Within r²SCAN+SOC, monoclinic CdAl₂Se₂S₂ in C2 is found to have a SOC-corrected r2SCAN band gap of 2.84 eV.

Within r2SCAN meta-GGA, tetragonal Hf₂NbPd in P4/mmm is found to have a Re εr at 633 nm wavelength of -6.8 and an imaginary permittivity ε″ at 633 nm of 22.

rhombohedral Mg₄Ag₂In in R3̄m was studied in r2SCAN meta-GGA, where its rigidity modulus equals 18.4 GPa, its Young's modulus (Y) equals 49.2 GPa, its Poisson ratio (ν) equals 0.34, its crystal density equals 4.86 g/cm3, its bulk modulus under hydrostatic loading equals 49.9 GPa and its universal anisotropy equals 2.1.

Within r²SCAN+rVV10, triclinic barium hexafluorophosphate (Ba(PF₆)₂) in P1 is found to have a main component Vzz of the EFG tensor at Ba of -3.40 ×10²¹ V/m², an asymmetry parameter of the electric field gradient at Ba of 0.50, an absolute value of eQV_zz/h at the barium nucleus of 19.4 MHz and a highest Ba NQR frequency of 10.1 MHz.

C2H6KO10P2V2 in P-1 was studied in r²SCAN+U+rVV10, where its formation energy equals -1.65 eV/atom.

Within r2SCAN meta-GGA, NaEuGa4 in P-6m2 is found to have a DOS at the Fermi level of 0.54 per eV per atom.

orthorhombic ZrRhSi in Pnma was studied in r2SCAN meta-GGA, where its calculated band gap equals 0.00 eV. In experiments on ZrRhSi (Pnma), the band gap is 0 eV (Co2P type, a metal, no gap).

GeNTe in C2/m was studied in r²SCAN+rVV10, where its elastic modulus c44 equals 1.0 GPa, its elastic modulus c55 equals 4.7 GPa, its elastic modulus c66 equals 19.8 GPa, its elastic modulus c15 equals -0.9 GPa, its elastic modulus c25 equals -0.6 GPa and its elastic modulus c35 equals -0.1 GPa.